Calculated properties

formula  space group  theory  formation energy [eV per atom]  measured
zinc platinum sulfide ZnPtS$_2$  P2/m, No. 10  r2SCAN+rVV10  -0.70  -
copper iron oxide CuFeO$_2$  I2$_1$3, No. 199  r2SCAN+U  -1.08  CuFeO2 (R-3m): formation enthalpy -127.3 kcal/mol (single crystal, 298 K)
cobalt gallium sulfide CoGa$_2$S$_4$  P$\bar{3}$m1, No. 164  r2SCAN+rVV10  -0.70  -
copper zinc aluminum telluride CuZn$_2$AlTe$_4$  I$\bar{4}$2m, No. 121  BEEF-vdW  -0.41  -